monoclinic Pt₃Rh₃Mo₂ (Pm) was studied in r2SCAN, where its bulk modulus equals 290 GPa. Within r²SCAN+U, Ba2FeTaO6 (Fm-3m) is found to have a bulk modulus of 168 GPa. monoclinic CaGeP₂O₈ (C2/c) was studied in r2SCAN, where its bulk modulus equals 92 GPa. orthorhombic ordered YSb₀.₇₅As₀.₂₅ (Cmmm) was studied in r²SCAN+rVV10, where its bulk modulus equals 69 GPa.